[DFT (r2SCAN)] As substituting for Si at the Σ9 (221)[1-10] symmetric tilt grain boundary in diamond-cubic Si, substituting for Si 0.7 Å from the boundary plane, charge +1, one solute atom per 1.33 nm² (remark: not checked against measurements; no finite-size charge correction): energy of the segregated solute minus that of the solute on a substitutional site in bulk Si = -0.05 eV